Calculated properties

Q: What does LDA give for LiBSe2 (I-42d, No. 122) (under 3 GPa)?
A: The volume per atom is 16.5 Å³/atom.